{"compound": "Rb5LiBi2", "space_group": "P63/mmc", "method": "r2SCAN+rVV10", "enthalpy of formation [eV/atom]": -0.49}